Calculated properties

crystal; case; functional; remark; result
hydroxylated m-HfO2(-111) slab carrying 2.3 terminal OH and 2.3 bridging OH groups per square nanometre; "reaction O-H* + O-SiH2(NEt2)* → (O)2SiH2* + HNEt2 (later ligand exchange; following O-H* + SiH2(NEt2)2 → O-SiH2(NEt2)* + HNEt2; the grafted Si is bonded to one O of the surface), 1.31 nm² cell"; rev-vdW-DF2//r2SCAN+rVV10; "r2SCAN+rVV10 missed its lab check on barriers; other bonds change too; the path ends above the lowest product, and the step's own rise may be far lower"; overall energy barrier including desorption (largest rise from any state to a subsequent one) 1.15 eV
pristine InP(110) surface; "etch step *PH2 + *PH → *P + PH3(g) (PH3 forming from PH2 and a neighbouring PH; once the site has reacted with 3 HF), 1.47 nm² cell"; HSE06-D3(BJ)//r2SCAN+rVV10; "not checked against measurements; a better way to the gas may need less; a higher saddle may lie on the way; the initial surface may have a lower form; the reference surface relaxed to a lower form; the saddle covers only a later part of the step"; overall barrier including desorption (largest rise from any state to a later one) 2.20 eV